[r²SCAN+D3(BJ)] ThOHBr in R-3m: conduction-band effective mass = 2.80 m_0
[HSE06] Ba2GaSbO6 in Fm-3m: conduction-band effective mass = 0.20 m_0
[AK13] Ga2In2As3Sb in Fmm2: conduction-band effective mass = 0.04 m_0
[HSE06] PbSn2Se2Te in P3m1 (remark: doubtful: the gap is so narrow that the bands may be inverted): conduction-band effective mass = 0.11 m_0